Simulation summary

Formula, System, Method, Remark, Transition-state energy referenced to the reactants at infinite separation [eV], Activation energy Ea referenced to the adsorbed state [eV], ΔEr for forming the adsorbed products from the non-interacting reactants [eV], Reaction energy from the separated reactants to the separated products [eV]
hydroxylated m-ZrO₂(1̄11) with 4.5 bridging OH/nm², "reaction [C4H10O3P]H* + Ru(EtCp)2 → [C4H10O3P]Ru(EtCp)* + EtCpH (Ru(EtCp)2 = bis(ethylcyclopentadienyl)ruthenium) at a full inhibitor layer of butylphosphonic acid (bound by BuPO3H2 + OH* → PC4H10O3* + H2O; 4.5 per nm²), 1.33 nm² cell", r²SCAN+rVV10, not checked against measurements; the reference layer relaxed to a lower form, 2.26, 3.06, 1.38, 2.38